Crystal & Space group & System & Functional & Remark & Result & observed \\
\hline
Au₄Ge & P4/nbm, tetragonal & - & r2SCAN+SOC & - & E_form 0.09 eV/atom & - \\
VBr₃ & C2/m, monoclinic & AFM stacking of FM (001) layers & DFT-LDA & - & maximum atom-resolved spin moment 1.839 μB & - \\
GaAl₂B₂Sb₅ & R3m, rhombohedral & R3m ordering, 10% unlike pairs & r2SCAN meta-GGA & - & D_calc 5.052 g/cm³; nearest-neighbor distance averaged over all atoms 2.453 Å; cell length a 4.104 Å; c lattice constant 102.0 Å & - \\
La₂SnBr₂ & R3̄m, rhombohedral & - & HSE06+D3 & - & D_calc 5.099 g/cm³; nearest-neighbor distance averaged over all atoms 3.128 Å; cell length a 4.547 Å; c lattice constant 30.36 Å; avg. NN distance at the Br site (3 neighbors) 3.110 Å & - \\
Ag₂HfS₂Se & C2/m, monoclinic & +2% axial strain along [010] at fixed cross-section & HSE06 hybrid DFT & - & nearest-neighbor distance averaged over all atoms 2.481 Å; shortest center-to-vertex distance in the Se coordination polyhedron 2.574 Å; longest Se bond length in the first coordination shell 3.136 Å & - \\
Y₂Ag₂MgGa₂ & P1, triclinic & ordered P1 structure & HSE03+SOC & - & calculated band gap 0.00 eV & - \\
Ba3SnO5 & P-43m & - & GGA-PBEsol & - & average electron effective mass 0.42 m0 & - \\
β-TeO₂ & - & biaxially strained by -4.5% in the (001) plane & MACE-MPA-0+D3(BJ) (machine-learned potential) & - & strain-induced change in total energy 18.66 meV/atom; mean in-plane stress (negative in compression) -4.357 GPa & - \\
C₁₈H₁₂N₂Se₂ & P1̄, triclinic & - & HSE06+D3(BJ) & - & calculated band gap 0.00 eV & - \\
W₄Ta₃ReSn₄ & Amm2, orthorhombic & - & PET-OMat-S (machine-learned potential) & - & Hill shear modulus 44.36 GPa; modulus of elasticity (Hill average) 119.1 GPa; Poisson's ratio from the Hill-averaged bulk and shear moduli 0.343; longitudinal sound velocity vl (polycrystalline) 3.711 km/s; polycrystalline transverse sound velocity 1.815 km/s; Debye temperature ΘD from the average sound velocity 223.9 K & - \\
BaPd₂Ga & R3̄m, rhombohedral & biaxially strained by -1.5% in the (0001) plane & MS2 & - & average DOS within approximately ±0.2 eV of the Fermi level 0.471 states/eV per atom; average vF 5.052 10⁵ m/s & - \\
Mg₂Mn₃S₂Te₃ & R3m, rhombohedral & - & GGA-PBEsol & - & maximum atom-resolved spin moment 4.328 μB & - \\
GeTeF₆ & R3̄, rhombohedral & - & GGA-PBEsol & - & Debye temperature ΘD from the average sound velocity 302.0 K & - \\
Sb & Fm-3m & - & DFT-LDA & - & average DOS within approximately ±0.2 eV of the Fermi level 0.686 states/eV per atom; average vF 14.05 10⁵ m/s & - \\
C₆H₆S₄ & P2₁, monoclinic & - & EV93 & - & calculated band gap 1.41 eV & - \\
ScSbSe₃ & P2₁/m, monoclinic & biaxially strained by -0.8% in the (001) plane & rVV10 & - & reciprocal of the direction-averaged inverse hole effective mass 0.554 m0; strain-induced change in total energy 0.959 meV/atom; mean in-plane stress (negative in compression) -0.715 GPa & - \\
SrCaCo₄As₄ & I422, tetragonal & - & PET-OMat-S (machine-learned potential) & doubtful: it relaxed to a cell whose proportions differ from the given one's by over 8%; without LO-TO splitting & highest Γ-point phonon frequency 395 cm-1 & - \\
Cr₈Al & C2/m, monoclinic & - & TM & - & volume 11.5 Å^3/atom & - \\
RbNa₂Tl₃I₆ & C2/m, monoclinic & - & HSE06 hybrid DFT & - & calculated minimum direct band gap 3.579 eV; reciprocal of the direction-averaged inverse hole effective mass 0.809 m0 & - \\
Cu₂InGaS₄ & I4̄2m, tetragonal & P = 1.5 GPa & TASK & - & average electron effective mass 0.21 m0 & - \\
ZrRuSi & P6̄2m, hexagonal & - & r2SCAN+SOC & doubtful: it includes the strain energy of another functional's geometry & E_form -1.00 eV/atom & - \\
fcc Ar & Fm3̄m, cubic & - & HLE16 & - & strong-absorption onset (α = 10 μm⁻¹) 11.94 eV; R(589 nm) 1.357 %; n at 589 nm 1.264; absorption index k at 589 nm 0.000; n at 193 nm 1.298; absorption index k at 193 nm 0.000 & refractive index = 1.29 (solid, at 488 nm, 60 K) \\
Ru₃CoAgAl₄ & Fmm2, orthorhombic & biaxially strained by +3.6% in the (001) plane & GGA-PBEsol & - & volume 14.0 Å^3/atom & - \\
Pb4Mg2Se5Te & P-3m1 & -1.2% biaxial strain in the (11-20) plane & r2SCAN meta-GGA & - & calculated band gap 0.60 eV & - \\